First-principles data

TASK run on DB_As + Cl (As back-bonded to 2 Ga and 1 In) near the Al2O3/In0.5Ga0.5As(110) interface, 1.0 Å deep in In0.5Ga0.5As from interface 2, the bottom (110) face of In0.5Ga0.5As in contact with Al2O3 (remark: one site in one model; a metastable level in HSE06; a lower structure may be missing; the passivant doesn't stay bonded at the defect; the defect moves or rebonds away from this site; the same calculation in HSE06 missed its lab check) finished: defect transition level (-1/-2) above EV of In0.5Ga0.5As = 0.81 eV